Computed values

r²SCAN+rVV10//rev-vdW-DF2 gives the reaction CH3OH* → CH3O* + H* on Ru(0001) precovered with 2.0 CH2CHCHCH2 per nm² (1.02 nm² cell) (remark: the same calculation in rev-vdW-DF2 missed its lab check on clean surfaces' barriers; it binds differently on the clean surface) a change in transition-state energy from the clean surface, with both energies relative to the gas of -0.04 eV.
HSE06 hybrid DFT predicts that the Ti_Zr defect in monoclinic ZrO2 (P2_1/c, No. 14) (N↑ − N↓ equivalent to 0 μB at q = 0 and 1 μB at q = -1) (remark: such barriers missed their lab check, and real ones can be far lower) has a classical electron capture barrier at charge 0 from the configuration coordinate diagram of 0.06 eV and a Marcus barrier height for electron trapping at the defect with charge 0 of 0.07 eV.
RPBE//r²SCAN+rVV10 gives the reaction GaMe3 → GaMe2* + Me* (dissociative adsorption) on clean tungsten (110) surface (surface supercell of 1.13 nm²) (remark: not checked against measurements) an E_ads of the unreacted molecule (negative = bound) of -0.36 eV, an E_rxn (product vs. separated reactants) of -1.23 eV and a reaction energy at the most stable site found, from separated reactants to product of -1.38 eV.
r2SCAN meta-GGA predicts that the bound C–vacancy pair, with the vacancy on the Al site, in Ti2AlN (P6_3/mmc, No. 194) (carbon with 3 Ti and 2 Al in its coordination shell) has a shortest carbon-titanium distance of 2.12 angstrom, a shortest carbon-aluminum distance of 2.12 angstrom and a distance from C to the nearest ideal Al lattice site (vacant) of 1.43 angstrom.
RPBE on r²SCAN geometries predicts that the W_Mo defect in MoP (P-6m2, No. 187) (Δμ_i ≤ 0 and vacancy E_f ≥ 0 as the only bounds on the rich limits, no limits from other compounds) (remark: not checked against measurements) has a defect formation energy of dissolved W, Mo-rich chemical potentials, bulk W reference of 0.51 eV and a defect formation energy of dissolved W, P-rich chemical potentials, bulk W reference of -0.75 eV.
binary-encounter-Bethe (BEB) theory on G0W0 levels//ωB97X-D3(BJ) gives gaseous SbEt2 (name: diethylantimony) (remark: not checked against measurements) an electron energy at the peak of the ionisation cross section of 64 eV.
transition-state theory on rev-vdW-DF2//r²SCAN+rVV10 predicts that the ligand transfer O* + NbCl5 → O-NbCl4* + Cl*, which hands Cl to a top Y atom (originally bonded to 5 O) on bare bixbyite Y2O3(111) (1.94 nm² cell) (remark: not checked against measurements; a higher saddle may lie on the way; the ligand ends on another atom) has a log10 of the surface reaction rate constant in s⁻¹ at 150 °C, from the adsorbed state of -6.0, a log10 of the surface reaction rate constant in s⁻¹ at 250 °C, from the adsorbed state of -2.4 and a log10 of the surface reaction rate constant in s⁻¹ at 350 °C, from the adsorbed state of 0.1.
PBE0-D3(BJ)/SMD//B3LYP-D4 predicts that H3O⁺-assisted cleavage of the Ge–N bond in GeF3-NHGe(OH)3 (a model cluster for the oxidized germanium nitride surface) by HF in water (associative mechanism, not the lowest pathway located, 3 additional explicit waters, preformed etchant complex at 1 mol/L) (remark: this method missed its lab check; rough, as a constrained structure stands in for a saddle) has an activation free energy at 25 °C (largest rise from the reactants or any earlier minimum) of 43.3 kJ/mol.
RPBE ΔSCF on r²SCAN+rVV10 geometries gives a Cl atom (in Cl4W; bonded to W, and to Al of the surface; one of 2 alike) of the adsorbed product of the step WCl5 → WCl4* + Cl* on pristine aluminum (111) substrate (surface coverage 0.91 nm⁻²) (remark: its lab check passed, but had no case like this; the product may have lower forms) a Cl 2p3/2 core-level binding energy relative to E_F (calibrated against one experimental peak) of 199.09 eV.
r²SCAN with semicore states gives a Zn atom (bonded to 4 O at 1.91 to 2.07 Å) in amorphous Ga-Zn oxide (Ga:Zn = 1:1) (defect-free, quenched sample 5) (remark: such values missed their lab check; a learned potential made the glass) a C_Q(⁶⁷Zn) of -23.1 MHz.
r2SCAN meta-GGA gives interstitial hydrogen in amorphous indium tin oxide (In:Sn = 9:1) (charge state q = +1, hydroxyl with r(O–Sn) = 2.10 Å, r(O–In) = 2.15, 2.52 Å and r(H···O) = 1.49 Å to the next O) (remark: a learned potential made the glass; this method's wavenumbers just missed their lab check) a calculated harmonic O-H stretch frequency of 2440 cm^-1, an interatomic distance of the O–H bond of 1.031 angstrom and a Bader atomic charge of H of 0.63 e.
GGA-PBEsol gives amorphous Ru54W36C10 (melt-quenched) (remark: a learned potential made the glass) a mass density (ρ_m) of 14.8 g/cm3.
PBE0-D3(BJ)/SMD//B3LYP-D4 predicts that the GeH2(OH)-GeH3 germanium cluster model with its Ge-Ge bond oxidized by H2O2 and F⁻ in aqueous solution (3 additional explicit water molecules, 1 M preassociated etchant, single-step oxidation) (remark: this method missed its lab check; the change with temperature is unreliable; ωB97M-V's barriers for Ge and SiGe are far above those from measured etch rates) has a log10(k_Eyring/s⁻¹) per bond at 80 °C with 1 mol/L pre-associated etchant of -5.8.
r²SCAN molecular dynamics predicts that one impact of a neutral 25 eV Ar atom on bare alpha-Al2O3(0001) (incident along the normal, on a line that passes 0.74 Å from O 0.1 Å below the top and 1.36 Å from Al at the top, slab at 0 K, at the moment of the greatest force on the projectile) (remark: the total energy wasn't well conserved; one trajectory, not a mean) has a kinetic energy of the projectile of 10.05 eV.
HSE06 hybrid DFT predicts that Fe on Ga's site next to Sc on Ga's site in wurtzite GaN (P63mc) (charge 0, spin 5/2, about C1 symmetry, nucleus: Ga with 4 N at 1.93 to 1.96 Å, 3.24 Å from the atom with the most spin) has a ⁶⁹Ga quadrupole coupling constant of 4.51 MHz, a quadrupolar asymmetry parameter η_Q of 0.40, a site spin magnetisation (Voronoi-cell integration) of 0.010 electrons, a s-orbital spin population in the atom's PAW sphere of 0.002 electrons, a N_p↑ − N_p↓ in the atom's PAW sphere of 0.005 electrons and an integrated d spin density inside the atomic PAW sphere of 0.004 electrons.
r2SCAN meta-GGA gives a single layer of SnS-type PbSe (relaxed from a polar start) (remark: not checked against measurements; it has no polar well) a VBM energy with the top-side vacuum level set to zero of -4.630 eV and an E_CBM w.r.t. the vacuum above the top surface of -2.935 eV.
HSE06 + one-dimensional multiphonon theory gives B_C-Mg_Si in 4H-SiC (P6_3mc, No. 186) (hexagonal (h) Si site and quasicubic (k) C site, spin moment 2 μB (q = +1) and 1 μB (q = 0), metastable at q = +1) (remark: one charge is never the lowest (negative U); such values missed their lab check badly, and real capture can be far faster) a direct non-radiative multiphonon capture cross-section for holes at room temperature, defect initially in charge state 0 of 5.6e-15 cm², a direct non-radiative multiphonon capture cross-section for holes at 150 K, defect initially in charge state 0 of 8.2e-15 cm², a direct non-radiative multiphonon capture cross-section for holes at 450 K, defect initially in charge state 0 of 4.3e-15 cm², a nonradiative hole capture coefficient at room temperature, direct multiphonon emission, for a centre initially in charge state 0 of 5.1e-08 cm³/s and an activation energy of the hole capture cross section near 300 K for charge state 0 of -0.02 eV.
HSE06 hybrid DFT predicts that Y_Al-N_i in AlN (charge 0, spin 1/2, about Cs symmetry, nucleus: N with 4 Al at 1.85 to 1.91 Å, 2.72 Å from the atom with the most spin, mean of 2 alike) has a ¹⁴N Fermi contact hyperfine constant of 1.47 MHz, a dipolar hyperfine coupling T of ¹⁴N (A∥ = A_iso + 2T) of 0.67 MHz, a ¹⁴N nuclear quadrupole coupling constant of -0.71 MHz, a quadrupolar asymmetry parameter η_Q of 0.46, a site spin magnetisation (Voronoi-cell integration) of 0.010 electrons and a s-orbital spin population in the atom's PAW sphere of 0.001 electrons.
r²SCAN+rVV10 + transition-state theory with a kT/h prefactor gives Ge dangling-bond defect of the Ge_2O≡Ge type near the interface of Al2O3 on Ge(001) (0.3 Å into the Ge from interface 2, the lower (001) face of Ge against Al2O3, total charge 0, reaction: Ge-H + HF → Ge-F + H2) (remark: one path at one site in one model; the reactants have a lower arrangement; not checked against measurements) a log10 k_f (k_f in s⁻¹, ZPE-corrected) at 125 °C of -2.0 and a log10 k_f (k_f in s⁻¹, ZPE-corrected) at 400 °C of 4.3.
DFT-LDA predicts that a parallel bilayer of Bi2Te3 in AbCaB CaBcA stacking (atomic planes listed from the bottom, A/B/C for anions and a/b/c for cations) (remark: not checked against measurements) has a VBM energy with the top-side vacuum level set to zero of -5.138 eV and an E_CBM w.r.t. the vacuum above the top surface of -4.630 eV.
r²SCAN+rVV10 predicts that aminobenzene on an otherwise adsorbate-free Au(111) facet (molecular adsorption, coverage 0.86 nm⁻²) (remark: the real surface's reconstruction is left out) has a shortest N_ads–Au_surf bond distance of 2.60 angstrom.
harmonic transition-state theory on r²SCAN+rVV10//rev-vdW-DF2 predicts that the reaction SiHCl3* → SiCl3* + H* on Co/Si-terminated CoSi(100) precovered with 1.3 iPr-amd per nm² (1.56 nm² cell, iPr-amd: N,N'-diisopropylacetamidinate) (remark: the same calculation in rev-vdW-DF2 missed its lab check on clean surfaces' barriers; the slab's lower magnetic state isn't used; may be too fast, as any rise to the separated fragments isn't counted) has a log10(k_1/s⁻¹), forward step, T = 200 °C of 8.4, a log10(k_1/s⁻¹), forward step, T = 300 °C of 9.2 and a log10(k_1/s⁻¹), forward step, T = 400 °C of 9.7.
PBEsol on rescaled r²SCAN geometries gives an added helium atom in amorphous W2N (one simulation cell, top saddle of the lowest-energy percolating diffusion path, with W at 1.74 Å, N at 1.86 Å and N at 1.98 Å, ZPE neglected) (remark: not checked against measurements; for H in metallic glasses such barriers are mostly above the measured ones; a learned potential made the glass) a permeation barrier per He atom with respect to He gas of 4.33 eV and a diffusion energy barrier of 3.53 eV.
r²SCAN+rVV10 gives the reaction Ti-O + H2S → Ti-SH + H-O of one molecule with one Ti-O bond in amorphous TiO2 (at one 1.88 Å bond picked for a low transition state, with the attacked Ti bonded to 6 O, and the leaving O to 3 Ti at angles of 94° and 131° to the bond, with the molecule beside it, before it reacts) (remark: a learned potential made the glass; other bonds change too) a partial charge of the attacked titanium from Bader analysis of 2.26 e, a net atomic charge of the leaving O from Bader analysis of -1.17 e, a partial charge (Bader) on the molecule's S of 0.09 e and an atoms-in-molecules (AIM) net charge of the transferred hydrogen of 0.01 e.